Sb3S4 (space group P63/m)
functional: SevenNet-l3i5 (machine-learned potential)
volume per atom: 26.1 Å3/atom

β-K2CO3
functional: GGA-PBE
static dielectric constant κ: 8.2
measured: K2CO3 (P21/c): static permittivity 5.6 (288 K, at 100 MHz)

VW2N3 (space group R32, No. 155), R32 order with 58% unlike pairs
functional: LDA
volume per atom: 9.3 Å3/atom

MnFePtNi9 (space group P4mm, No. 99), -2.4% biaxial strain in the (110) plane
functional: GGA-PBEsol
strain perpendicular to the (110) plane: 1.897 %

ordered Sc0.5Ga0.5N (space group P-4m2, No. 115)
functional: GGA-PBE
remark: without LO-TO splitting
highest Γ-point phonon frequency: 622 1/cm

ordered Hf0.5Ti0.5Si (space group P2_1/m, No. 11), +2.4% biaxial strain in the (001) plane
functional: r²SCAN
largest Hf–ligand distance in the first coordination shell: 2.817 Å
strain perpendicular to the (001) plane: -1.883 %

ordered Zn0.5Hg0.5I2 (space group P-4m2, No. 115), +1.2% biaxial strain in the (001) plane
functional: PBE+D3(BJ)
strain energy: 0.992 meV atom⁻¹
average in-plane normal stress (+ tensile, − compressive): 0.328 GPa

HgZn3S2Se2 (space group Amm2), -1% biaxial strain in the (010) plane
functional: MACE-MPA-0+D3(BJ) (machine-learned potential)
strain energy: 1.523 meV atom⁻¹
average in-plane normal stress (+ tensile, − compressive): -1.078 GPa

HgGeF6 (space group P4/mmm, No. 123)
functional: PBE+D3(BJ)
volume per atom: 19.2 Å3/atom

MnCoCl2Br2 (space group C2/m, No. 12)
functional: rVV10
remark: not the ground state
lowest q = 0 optical phonon frequency ν_opt (minus sign if imaginary): 67.76 1/cm

BaSr2O3 (space group P-3m1, No. 164), -2% uniaxial strain along [0001]
functional: AM05
calculated lowest direct bandgap: 2.728 eV

B2NAs (space group P-4m2), +0.5% biaxial strain in the (110) plane
functional: GGA-PBEsol
calculated VBM–CBM gap: 0.00 eV